At the one-shot HSE06 on r2SCAN+rVV10 orbitals and geometries level, a free-standing (011) film of 10 cation layers cut from monoclinic (P21/c) HfO2 (bare) (remark: not checked against measurements; the k-mesh can miss a band edge) shows an E_ea relative to the bulk conduction-band edge (mean of both sides) of 1.35 eV.
At the r2SCAN+rVV10 level, a free-standing (111) slab of polar orthorhombic (Pca21) Hf0.5Zr0.5O2 with 2 cation layers (polar axis: c, ordering: alternate Hf and Zr planes, cell area: 45 Å², adsorbed per face: 4 H2O/cell, positive-to-negative face transfer: 1 H⁺/cell) (remark: not checked against measurements; the lowest empty level may be a vacuum state; some molecules are loosely bound and turn easily; sensitive to the arrangement of H; the k-mesh can miss a band edge) shows an E_vac − E_CBM at the positive polar face of 1.48 eV, a P− surface electron affinity of 0.45 eV and a theoretical electronic band gap (counting any surface states) of 4.74 eV.
According to r2SCAN+rVV10, a free-standing (011) slab of polar orthorhombic (Pca21) ZrO2 with 8 cation layers (c as the polar axis, uptake of 3 HF per surface in a 38 Å² cell) (remark: not checked against measurements; sensitive to the arrangement of H; the k-mesh can miss a band edge) has a depth of the bulk conduction band minimum below the vacuum level of the positive polar face of 2.58 eV and a χ (bulk CBM, P⁻ surface) of 3.94 eV.